Q: What does r2SCAN meta-GGA give for amorphous Si79Mg16Zr5 oxide (remark: a learned potential made the glass)?
A: The static dielectric constant is 5.04.

Task: estimate the r2SCAN meta-GGA result for amorphous 41.8In2O3-22.1Ga2O3-36.1SiO2 (mol%) (remark: a learned potential made the glass).
Answer: static dielectric constant 12.4

Q: What does r2SCAN meta-GGA give for amorphous 57SiO2-21.2B2O3-21.8GeO2 (mol%) (remark: a learned potential made the glass)?
A: The static dielectric constant is 3.90.

Q: What does r2SCAN meta-GGA give for amorphous 38.5In2O3-46.2HfO2-15.4Ga2O3 (mol%) (remark: a learned potential made the glass)?
A: The static dielectric constant is 15.2.

Task: estimate the r2SCAN meta-GGA result for amorphous 69.9SiO2-22.7La2O3-7.4MgO (mol%) (remark: a learned potential made the glass).
Answer: static dielectric constant 11.3

Q: What does r2SCAN meta-GGA give for amorphous 84.3HfO2-8.1Y2O3-7.6ZrO2 (mol%) (remark: a learned potential made the glass)?
A: The static dielectric constant is 17.7.

Q: What does r2SCAN meta-GGA give for glassy Si–Al–O–N (24.5 at.% Si, 15.7 at.% Al, 34.7 at.% O and 25.1 at.% N) (remark: a learned potential made the glass)?
A: The static dielectric constant is 7.54.

Q: What does r2SCAN meta-GGA give for amorphous 60.3SnO2-25.4ZnO-5.8In2O3-8.5HfO2 (mol%) (remark: a learned potential made the glass)?
A: The static dielectric constant is 14.1.